Simulation summary

We ran r2SCAN+rVV10 on the reaction O-H* + Ru(PhEt)(Et-chd) → O-Ru(PhEt)(Et-chd·H)* (Ru(PhEt)(Et-chd) = (1-ethyl-1,4-cyclohexadiene)(ethylbenzene)ruthenium) at a full inhibitor layer of acetic acid (bound by AcOH + OH* → C2H3O2* + H2O; 3.4 per nm²) on amorphous SiO₂ with 4.1 OH/nm² (1.45 nm² surface unit cell) (remark: a spectator ligand has slipped on or left its metal; an unconfirmed saddle; one patch of a glass that a learned potential made; the slab has a lower form) and found that its qB(reacting O, TS) from Bader charge analysis is -1.49 e, its qB(reacting H, TS) from Bader charge analysis is 0.35 e, its qB(reacting Ru, TS) from Bader charge analysis is 0.86 e and its qB(reacting C, TS) from Bader charge analysis is -0.23 e.